{"formula": "a free-standing (10-10) film of 6 cation layers cut from wurtzite (P63mc) GaN", "case": "2×1 cell, with 5 H2O taken up on each face per 33 Å² cell", "xc": "r2SCAN+rVV10", "remark": "not checked against measurements", "surface stress f along the 6.37 Å cell axis (f > 0 for tension) [N/m]": 0.35, "surface stress f⊥ (perpendicular to the 6.37 Å cell edge, positive for tension) [N/m]": 0.15, "magnitude of the surface shear stress along the 6.37 Å cell edge [N/m]": 0.00}